[LAK on r²SCAN geometries] amorphous InGaZnO4 of low density (4.75 g/cm³), O atom (bonded to 1 In, 1 Ga and 1 Zn; 3.18 Å from the defect) at interstitial H (charge -1; as H on metal; nearest metals In at 1.7 Å, Zn at 2.8 Å, Ga at 3.6 Å and Ga at 3.8 Å) (remark: such values missed their lab check; a learned potential made the glass; usually not the lowest form at this charge): ¹⁷O C_Q = 4.95 MHz